Calculated properties

compound	case	functional	remark	result
amorphous Al₂O₃ surface with an OH density of 7.2 nm⁻²	reaction O-H* + Ru(EtCp)2 → O-Ru(EtCp)* + EtCpH (Ru(EtCp)2 = bis(ethylcyclopentadienyl)ruthenium), 1.11 nm² slab cell, gas phase at 10 Pa	transition-state theory on r2SCAN+rVV10	this method missed its lab check on sticking probabilities; includes a surface proton's move; one patch of a glass that a learned potential made; the slab has a lower form	Arrhenius activation energy of the surface reaction starting from the adsorbed state at 250 °C 1.97 eV; log10 of the prefactor of the reaction from the adsorbed state in s⁻¹ at 250 °C 11.4; log10 k_fwd (k_fwd in s⁻¹, adsorbed reactant) at 250 °C -7.5
a-Si₃N₄ with 4.3 NH₂/nm² and 4.3 NH/nm²	reaction [C5H7O2]* + Ru(dmpd)2 → dmpd* + [C5H7O2]Ru(dmpd) (Ru(dmpd)2 = bis(2,4-dimethylpentadienyl)ruthenium) at a full inhibitor layer of acetylacetone (enol) (bound by Hacac + NH2* → C5H7O2* + NH3; 3.4 per nm²), 1.16 nm² slab cell, gas phase at 10 Pa	transition-state theory on HSE06-D3(BJ)//r2SCAN+rVV10	not checked against measurements; from a constrained structure, not a true saddle; its edge-sharing tetrahedra may be unusually reactive; one patch of a glass that a learned potential made; the slab has a lower form; with estimated vibrations	Arrhenius activation energy of the surface reaction starting from the adsorbed state at 250 °C 8.14 eV; log10 k_fwd (k_fwd in s⁻¹, adsorbed reactant) at 250 °C -65.5; log10 of the reaction probability per surface collision at 250 °C -78.6
amorphous SiO₂ surface with an OH density of 4.1 nm⁻²	reaction O-H* + MoO2Cl2 → O-MoO2Cl* + HCl at a full inhibitor layer of aniline (bound by aniline + OH* → C6H6N* + H2O; 3.4 per nm²), 1.45 nm² slab cell, gas phase at 10 Pa	transition-state theory on HSE06-D3(BJ)//r2SCAN+rVV10	not checked against measurements; one patch of a glass that a learned potential made; the slab has a lower form; with estimated vibrations	Arrhenius activation energy of the surface reaction starting from the adsorbed state at 400 °C 1.82 eV; log10 k_fwd (k_fwd in s⁻¹, adsorbed reactant) at 400 °C -1.3; log10 of the reverse rate constant in s⁻¹ at 400 °C 2.9; log10 of the reaction probability per surface collision at 400 °C -13.6
amorphous HfO₂ surface with an OH density of 6.7 nm⁻²	reaction Hf(NEtMe)4 → HfC12H32N4(H)* (in which the surface's O-H bond parts, with what it took from the surface in brackets; Hf(NEtMe)4 = tetrakis(ethylmethylamido)hafnium) at a full inhibitor layer of (dimethylamino)trimethylsilane (bound by SiMe3(NMe2) + H* → SiC3H9* + C2H7N; 2.5 per nm²), 1.19 nm² slab cell, gas phase at 10 Pa	transition-state theory on ωB97M-V//r2SCAN+rVV10	not checked against measurements; an unconfirmed saddle; one patch of a glass that a learned potential made; with estimated vibrations	Arrhenius activation energy of the surface reaction starting from the adsorbed state at 250 °C 0.66 eV; log10 k_fwd (k_fwd in s⁻¹, adsorbed reactant) at 250 °C 6.2; log10 of the forward turnover frequency in s⁻¹ at 250 °C, neglecting the reverse reaction -0.4